With PBE, we obtain for monoclinic TiVO4 (Pc) (remark: doubtful: it includes the strain energy of another functional's geometry) a formation energy per atom of -2.7 eV atom⁻¹.
With RPBE, we obtain for the cubic NbIr3(1 1 1) surface (Pm-3m) (9.1 Å thick) a work function Φ of 5.0 eV.